Compound & Space group & Theory & Mean distance from the Bi site to its first shell of neighbours [Å] \\
\hline
K3BBi2 & C2/c, monoclinic & HSE06 & 2.161 \\
InGeBi & Cm & PBEsol & 3.090 \\
C18H10Cl2Bi2 & P21/c & HSE06+D3 & 1.819 \\
C7H3F2Bi & P21/m, monoclinic & r2SCAN+D3(BJ) & 2.159 \\
TaNbBi2P2 & Pm, monoclinic & PBEsol & 3.224 \\
LiBi3O8 & C2/m, monoclinic & r2SCAN & 2.066 \\